* triclinic ordered In0.5Ga0.5P0.25Sb0.5As0.25 in P1: DFT (PBE) density ρ 5.189 g/cm3, average nearest-neighbor distance ⟨dNN⟩ 2.543 Å, length of lattice vector a 6.153 Å, cell length b 6.155 Å, c-axis lattice parameter 7.433 Å, mean bond length at the As site for 4-fold coordination 2.597 Å